WTaS4 (#8) / PBE+D3(BJ) / V/N 17.9 Å3/atom